In7P6As [Cm]
functional: DFT (PBEsol)
harmonic mean of the directional hole effective masses: 0.086 m_0
G_VRH: 31.43 GPa
Young's modulus (Voigt–Reuss–Hill average): 81.23 GPa
ν (Hill average): 0.292
hardness (Vickers, empirical estimate): 4.746 GPa

copper diphosphide [P21/c], +2.4% [010] uniaxial strain
functional: DFT (PBEsol)
remark: doubtful
harmonic mean of the directional hole effective masses: 0.416 m_0

ScCu2InO4 [P2/m], +1% biaxial strain in the (001) plane, other dimensions held
functional: DFT (PBE)
remark: doubtful
harmonic mean of the directional hole effective masses: 4.077 m_0

ordered Ge1.5Sn1.5N4 [R-3m], -1% (11-20) biaxial strain
functional: DFT (PBEsol)
harmonic mean of the directional hole effective masses: 0.681 m_0
total energy per atom referenced to zero strain: 3.512 meV per atom
⟨σ_∥⟩ (tension positive): -4.644 GPa

SrPbGeO4 [P212121], +2.25% biaxial strain in the (010) plane, other dimensions held
functional: DFT (PBE)
harmonic mean of the directional hole effective masses: 2.277 m_0
total energy per atom referenced to zero strain: 6.190 meV per atom
⟨σ_∥⟩ (tension positive): 2.833 GPa

Ga3AlPAs3 [Amm2], +0.8% uniaxial strain along [010]
functional: GLLB-SC
harmonic mean of the directional hole effective masses: 0.166 m_0

GeBiSbTe4 [R3m], -0.5% (0001) biaxial strain
functional: DFT-LDA
remark: doubtful: the gap is so narrow that the bands may be inverted
harmonic mean of the directional hole effective masses: 0.293 m_0

cubic HfO2 [Fm-3m]
functional: PBE+U
harmonic mean of the directional hole effective masses: 0.716 m_0

In2SiF6 [Fm-3m]
functional: r2SCAN meta-GGA
remark: doubtful
harmonic mean of the directional hole effective masses: 4.986 m_0

YLuSi2O7 [C2]
functional: r2SCAN meta-GGA
harmonic mean of the directional hole effective masses: 2.555 m_0

NbS2Cl2 [C2/m], -1.2% [001] uniaxial strain
functional: PBE+D3(BJ)
remark: doubtful
harmonic mean of the directional hole effective masses: 2.140 m_0

InGaCdO4 [R3m]
functional: DFT (PBE)
remark: doubtful
harmonic mean of the directional hole effective masses: 0.857 m_0

HfTiSiGeO8 [I-4m2], at the lattice parameters of HfZrSiGeO8
functional: DFT (PBEsol)
harmonic mean of the directional hole effective masses: 2.441 m_0

RbH2PO3Te [Cm], at the lattice parameters of KH2PO3Te
functional: DFT (PBEsol)
remark: doubtful
harmonic mean of the directional hole effective masses: 1.390 m_0

SnC [P3m1]
functional: DFT (PBE)
harmonic mean of the directional hole effective masses: 0.180 m_0

SnSi4Ge5 [I-4], +0.5% uniaxial strain along [001]
functional: GFN1-xTB (tight binding)
harmonic mean of the directional hole effective masses: 0.167 m_0
total energy per atom referenced to zero strain: 0.135 meV per atom
σ_uniaxial (tensile > 0): 0.358 GPa